{"compound": "zinc-blende ZnSe", "system": "vacancy–Cl defect pair (V_Zn–Cl_Se), charge -1, atom: Se with 3 Zn at 2.38 to 2.40 Å, 2.3 Å from the defect", "method": "HSE06 ΔSCF on r2SCAN geometries", "remark": "such values missed their lab check, which had only other elements", "Se 3d BE shift vs. pristine crystal [eV]": -1.08}